First-principles data

Y3InO6 (21-34) [R-3], terminated by Y2O2 over O, from the bulk band edges; HSE06; electron affinity: 1.00 eV
wurtzite AlN [P63mc], Be on Al's site next to C on N's site; HSE06 (remark: Be_Al–C_N(+4) may not be converged); μ_spin(q = +4): 0 μ_B